First-principles data

crystal, symmetry, system, method, ΔE_sub [eV]
alpha-quartz silica, -, "Sb_Si, substituted fraction x = 1/9", MACE-MPA-0 (machine-learned potential), 5.85
ScInAlN3, P3m1, "O substituting for N (next to 3 Al and 3 Sc), 1 in 12", LDA, -1.97
cinnabar (HgS), P3221, "As substituting for S, 1 in 12", SevenNet-0 (machine-learned potential), 0.54
C (carbon), -, "N_C in a sheet, substituted fraction x = 1/32", PET-OMat-S+D3(BJ) (machine-learned potential), 0.19